HISS predicts that Al2 Cu2 Hf2 Ir1 Pt1 (P-4m2, no. 115) has a calculated bandgap of 0.00 eV.

r2SCAN+D3(BJ) gives ordered Hf0.2Zr0.8S0.6Se1.4 (P3m1, no. 156) a heat of formation of -1.66 eV/atom.